Compound, Symmetry, Case, Method, Result
ZnCrF6, "R-3, #148", -2.4% strain applied along the [0001] axis, HSE06, calculated band gap 3.17 eV
Al7P4Sb3, "R3, #146", -, PBEsol, formation energy -0.35 eV/atom
YSc5WO12, P1, +2% biaxial strain in the (001) plane, PET-OMAD-S (machine-learned potential), volume 11.8 Å³/atom
Pd2Mg3, "P-3m1, #164", -, HISS, calculated band gap 0.00 eV